Simulation summary

formula	space group	case	theory	remark	result
Si etch reaction in which HO2⁻(aq) cleaves the Si-Si bond of the model cluster SiH(SiH3)2-SiH3 and retains its own O-O bond	-	explicit solvation by 3 further H2O, 1 mol dm⁻³ etchant, by an associative mechanism	ωB97M-V/C-PCM//B3LYP-D4	this method missed its lab check; the change with temperature is unreliable	log10 of the reaction rate per bond in 1/s from the Eyring equation at 80 °C with 1 M etchant -0.3
a (101) superlattice of rutile TiO2 and SiO2	-	1 and 3 cation planes in turn, stress-free, space group P21, the ideal rutile cell's axes, single domain at 0 K and fixed strain	DFT (LDA)	the same calculation in r2SCAN+rVV10 missed its lab check; functionals disagree on how polar it is; the cell is polar, so this may be a frozen ferroelectric's response; undoped rutile TiO2 comes out much too soft	dielectric constant κ normal to the layers, averaged over the field range ±1 MV/cm 15.8; field-induced out-of-plane polarization at 1 MV/cm 1.31 μC cm⁻²; energy storage density (ESD) for a cross-plane field of 1 MV/cm 0.65 J/cm³
fluorinated β-Ga2O3(010) with 11.6×10¹⁴ F/cm²	-	ligand transfer F* + BCl3 → Cl* + BFCl2, which hands Cl to a top Ga atom (originally bonded to 3 F and 2 O; already with 1 Cl in place of as many F), cell area 1.37 nm²	RPBE//r2SCAN+rVV10	not checked against measurements; the ligand ends on another atom; the surface is metastable, as it has a lower form	reaction energy from the separated reactants to the separated products -0.73 eV
Ti	#194	Ag solute atom at an Ti lattice site near the I2 SF on (0001)	RPBE on r2SCAN geometries	not checked against measurements	segregation energy at the site closest to the fault plane (negative = bound) -0.249 eV